Simulation summary

[PBE] TaWGe2Si2 [C2/m]: D(E) averaged from about 0.2 eV below to about 0.2 eV above EF = 0.264 states/eV per atom
[PBEsol] SiC(1 0 0) surface [Pmma], 7.5 Å slab: D(E) averaged from about 0.2 eV below to about 0.2 eV above EF = 0.284 states/eV per atom
[PBE] YAlSi (yttrium aluminum silicide) [Cmcm], (1 0 0) surface plane, 8.0 Å slab: D(E) averaged from about 0.2 eV below to about 0.2 eV above EF = 0.473 states/eV per atom
[r2SCAN] TaWMoSi6 [Fmm2], (100) surface, 9.1 Å film: D(E) averaged from about 0.2 eV below to about 0.2 eV above EF = 0.525 states/eV per atom
[PBEsol] Zr2TiN3 (zirconium titanium nitride) [Immm], (0 0 1) surface plane, 4.7 Å slab: D(E) averaged from about 0.2 eV below to about 0.2 eV above EF = 0.654 states/eV per atom
[PW91] TeSe(1 1 0) surface [P4/mmm], 14.3 Å slab (remark: doubtful): D(E) averaged from about 0.2 eV below to about 0.2 eV above EF = 0.670 states/eV per atom
[PBEsol] Al(0 0 1) surface, 6.0 Å slab (remark: doubtful): D(E) averaged from about 0.2 eV below to about 0.2 eV above EF = 0.377 states/eV per atom
[PBE] Sr2N (strontium nitride) [R-3m], (11-20) surface plane, 3.8 Å slab (remark: doubtful): D(E) averaged from about 0.2 eV below to about 0.2 eV above EF = 0.275 states/eV per atom
[vdW-DF-cx] Ni-Al compound Ni3Al4 [C2/m], (0 0 1) surface plane, 9.0 Å slab: D(E) averaged from about 0.2 eV below to about 0.2 eV above EF = 0.547 states/eV per atom
[LDA] B2 NiAl [Pm-3m]: D(E) averaged from about 0.2 eV below to about 0.2 eV above EF = 0.418 states/eV per atom
[PBEsol+D3(BJ)] rhombohedral Bi(11-20) surface, 11.5 Å slab (remark: doubtful): D(E) averaged from about 0.2 eV below to about 0.2 eV above EF = 0.131 states/eV per atom
[vdW-DF-C09] TaNb3V2C6 (tantalum niobium vanadium carbide) [C2/m], (1 0 0) surface plane, 9.2 Å slab: D(E) averaged from about 0.2 eV below to about 0.2 eV above EF = 0.455 states/eV per atom
[LDA] KPtS6I [P312], (11-20) surface, 9.2 Å film (remark: doubtful: the average over energy may be far from the value at the Fermi level itself, and can even change the other way): D(E) averaged from about 0.2 eV below to about 0.2 eV above EF = 0.446 states/eV per atom
[PBEsol] alpha-Co [P6_3/mmc]: D(E) averaged from about 0.2 eV below to about 0.2 eV above EF = 0.816 states/eV per atom, average vF = 3.872 10⁵ m/s, spin polarisation of the electronic states near the Fermi level = -63.06 %, largest on-site spin moment = 1.685 Bohr magnetons [experimental value: ordered moment = 1.72 μB (for Co, 0 K, neutron diffraction)]
[RPBE] Hf-Ni compound HfNi3 [P6_3/mmc], (0001) surface plane, 6.4 Å slab (remark: doubtful): D(E) averaged from about 0.2 eV below to about 0.2 eV above EF = 0.811 states/eV per atom
[r2SCAN] Zr, thin (10-11)-oriented layer, ~10 Å thick, outermost Zr replaced by Hf: D(E) averaged from about 0.2 eV below to about 0.2 eV above EF = 1.313 states/eV per atom
[rev-vdW-DF2] Ti2SiGe, (010) film, about 7 Å thick (on the ordered crystal's own axes), with Pt for the outermost Ge (remark: doubtful): D(E) averaged from about 0.2 eV below to about 0.2 eV above EF = 0.925 states/eV per atom
[PBE] Ru-Cu-Al compound RuCuAl2 [Cmme], (1 1 0) surface plane, 8.7 Å slab: D(E) averaged from about 0.2 eV below to about 0.2 eV above EF = 0.521 states/eV per atom
[SCC-DFTB (tight binding)] 4H-Ag(0001) surface [P6_3/mmc], 4.7 Å slab: D(E) averaged from about 0.2 eV below to about 0.2 eV above EF = 0.354 states/eV per atom
[r2SCAN+rVV10] tetrataenite (NiFe), (1 0 1) surface plane, 12.3 Å slab: D(E) averaged from about 0.2 eV below to about 0.2 eV above EF = 0.716 states/eV per atom, spin polarisation of the electronic states near the Fermi level = -59.34 %, largest on-site spin moment = 3.119 Bohr magnetons
[LDA] Nb-Al compound NbAl12 [Im-3], (0 0 1) surface plane, 11.4 Å slab: D(E) averaged from about 0.2 eV below to about 0.2 eV above EF = 0.431 states/eV per atom
[PBEsol] In3AsSb2(11-20) surface [P-3m1], 8.2 Å slab (remark: doubtful): D(E) averaged from about 0.2 eV below to about 0.2 eV above EF = 0.393 states/eV per atom
[r2SCAN+D3(BJ)] Cs(0001) surface [P6_3/mmc], 13.2 Å slab: D(E) averaged from about 0.2 eV below to about 0.2 eV above EF = 1.169 states/eV per atom
[PBEsol] Sb, thin (0001)-oriented layer, ~11 Å thick, outermost Sb replaced by Sn: D(E) averaged from about 0.2 eV below to about 0.2 eV above EF = 0.577 states/eV per atom
[LDA] TiPdSi2 (titanium palladium silicide) [Pmc2_1], (0 1 0) surface plane, 9.5 Å slab: D(E) averaged from about 0.2 eV below to about 0.2 eV above EF = 0.568 states/eV per atom
[PW91] Fe(1 1 1) surface [Fm-3m], 3.9 Å slab: D(E) averaged from about 0.2 eV below to about 0.2 eV above EF = 1.746 states/eV per atom, spin polarisation of the electronic states near the Fermi level = 31.25 %, largest on-site spin moment = 0.552 Bohr magnetons
[r2SCAN] MgZn2-type ZrRe2(10-10) surface, 4.6 Å slab: D(E) averaged from about 0.2 eV below to about 0.2 eV above EF = 1.642 states/eV per atom
[rev-vdW-DF2] 1T-PtSe2 [P-3m1], atomically thin sheet, 3-layer (remark: doubtful): D(E) averaged from about 0.2 eV below to about 0.2 eV above EF = 0.164 states/eV per atom
[RPBE] hexagonal MoP(11-20) surface, 14.6 Å slab: D(E) averaged from about 0.2 eV below to about 0.2 eV above EF = 0.712 states/eV per atom
[optB88-vdW] BaNi2As2 (barium nickel arsenide) [C2/m], (0 0 1) surface plane, 3.9 Å slab: D(E) averaged from about 0.2 eV below to about 0.2 eV above EF = 0.555 states/eV per atom
[PBE] Fe2O3 (iron oxide) [R-3c]: D(E) averaged from about 0.2 eV below to about 0.2 eV above EF = 0.803 states/eV per atom, spin polarisation of the electronic states near the Fermi level = -97.27 %, largest on-site spin moment = 0.938 Bohr magnetons [experimental value: ordered moment = 5 μB (α, corundum, for Fe)]
[revPBE] Mg-Cd compound Mg3Cd, thin (111)-oriented layer, ~8 Å thick, outermost Cd replaced by Ag (remark: doubtful): D(E) averaged from about 0.2 eV below to about 0.2 eV above EF = 0.490 states/eV per atom